Calculated properties

Co solute at the (10-13)[1-210] STGB in hcp Ru, substitutional solute on the Ru site, 1.5 atoms nm⁻² / r2SCAN meta-GGA / shortest Co-Ru distance: 2.47 Å / Bader charge of the Co solute: 0.20 e / expansion normal to the boundary, relative to the clean one: -0.02 Å